We ran BEEF-vdW + harmonic transition-state theory on rescaled rev-vdW-DF2 geometries and vibrations on F diffusion into the Rh(111) surface (1.8 F atoms/nm², from its most stable site on the surface to that 2.15 to 4.3 Å deep) (remark: not checked against measurements; the saddle leads to a state with a displaced host atom) and found that its rate constant at 200 °C expressed as log₁₀(k/s⁻¹) is -56.4, its rate constant at 300 °C expressed as log₁₀(k/s⁻¹) is -44.5 and its rate constant at 400 °C expressed as log₁₀(k/s⁻¹) is -36.1.

We ran rev-vdW-DF2 + harmonic transition-state theory on diffusion of subsurface F toward the Si-terminated NiSi₂(111) surface (F coverage 2.0 nm⁻², lowest-energy subsurface site (depth ≤ 2.58 Å) → lowest-energy adsorption site) (remark: not checked against measurements; a whole plane shifted sideways, so it may depend on the slab's size; a lower route may have been missed) and found that its rate constant at 200 °C expressed as log₁₀(k/s⁻¹) is 4.8, its rate constant at 300 °C expressed as log₁₀(k/s⁻¹) is 6.2 and its rate constant at 400 °C expressed as log₁₀(k/s⁻¹) is 7.2.

We ran rev-vdW-DF2 + harmonic transition-state theory on N diffusion into the Ru(0001) surface (1.7 nitrogen atoms nm⁻², surface to subsurface (depth ≤ 2.15 Å), most stable site in each region) and found that its rate constant at 200 °C expressed as log₁₀(k/s⁻¹) is -16.5, its rate constant at 300 °C expressed as log₁₀(k/s⁻¹) is -11.4 and its rate constant at 400 °C expressed as log₁₀(k/s⁻¹) is -7.8.

We ran transition-state theory on ωB97M-V//PBE0-D3(BJ) with Lindemann falloff on the gas-phase reaction CH3C(CH3)C(CH3)CH3 → dmbd + H2 (dmbd: 2,3-dimethylbutadiene) (remark: this method missed its lab check on main-group rates) and found that its log10 of the first-order rate constant in s⁻¹ at 300 °C under 100 Pa of N₂ is -11.5.

When inward diffusion of H at the Cu(111) surface (the most weakly bound atom of an adsorbed layer of 15.8 H atoms/nm² (8 per cell), with the others left on the surface, from its most stable site on the surface to that up to 2.15 Å deep, no tunneling) is calculated with RPBE + harmonic transition-state theory on rescaled rev-vdW-DF2 geometries and vibrations (remark: not checked against measurements), the rate constant at 200 °C expressed as log₁₀(k/s⁻¹) is 8.4, the rate constant at 300 °C expressed as log₁₀(k/s⁻¹) is 9.3 and the rate constant at 400 °C expressed as log₁₀(k/s⁻¹) is 9.9.